Simulation summary

1. Zn5SSe3Te (space group Imm2): DFT (PBEsol) bulk modulus 64 GPa